rhombohedral VTi3S6 [R-3, no. 148] was studied in PBEsol, where its formation energy equals -1.4 eV/atom. D022 Al3Nb [I4/mmm, no. 139] (+2.25% [100]/[001] shear strain) was studied in rev-vdW-DF2, where its density of states within about 0.2 eV of the Fermi level equals 0.163 states/eV per atom, its mean Fermi velocity equals 2.863 10⁵ m/s, its energy relative to the unstrained cell equals 2.572 meV/atom and its shear stress equals 2.288 GPa. WCu2Co [R-3m] was studied in r²SCAN, where its density equals 11.86 g/cm³, its mean distance to the nearest neighbour equals 2.572 Å, its lattice constant a equals 2.628 Å, its lattice constant c equals 25.97 Å and its mean distance from the Cu site to its 12 nearest neighbours equals 2.636 Å. tetragonal Al4Co3Ag [P4/mmm, no. 123] was studied in MACE-MPA-0 (machine-learned potential), where its formation energy equals -0.5 eV/atom.